Simulation summary

one-shot HSE06 on r²SCAN+rVV10 orbitals and geometries run on a free-standing (100) film of 9 cation layers cut from anatase (I41/amd) TiO2, bare (remark: not checked against measurements; these methods wrongly put other TiO2 phases below rutile) finished: energy relative to the bulk rutile (P42/mnm) phase = 86.9 meV per cation, energy of the crystal that it was cut from relative to the bulk rutile (P42/mnm) phase = -90.5 meV per cation